First-principles data

compound	symmetry	theory	remark	total magnetic moment per atom [Bohr magnetons per atom]
FeTi2CSn	P4/mmm	GGA-PBE	not the ground state; doubtful	0.40
FeCoPd	Imm2	GGA-PBEsol	-	1.59